{"formula": "MnP-type PdSi", "sg": "Pnma", "case": "dilute Cr solute", "xc": "DFT-LDA", "heat of solution of chromium on the palladium sublattice [eV]": -0.37, "E_sol(Cr_Pd) at the solubility limit [eV]": 0.79, "volume change per Cr atom substituting for Pd [Å3]": -3.9, "Cr–vacancy binding energy for Cr on the Pd site [eV]": 0.09}